Simulation summary

Compound & Space group & System & Theory & Surface energy γ [J m-2] & observed \\
\hline
Fe3Al2Si4 & Cmcm & (011) surface, no spin & r2SCAN meta-GGA & 2.0 & - \\
TiO2-II(110) surface & Pbcn, orthorhombic & - & r2SCAN meta-GGA & 1.1 & TiO2 (rutile, P42/mnm): mean surface energy 2.2 J/m² (anhydrous surface) \\
ordered GaSb0.2As0.8(001) surface & P2_1, monoclinic & - & r²SCAN+rVV10 & 0.7 & - \\
Hg3AgPd4(301) surface & P4/mmm, tetragonal & - & r2SCAN meta-GGA & 1.1 & - \\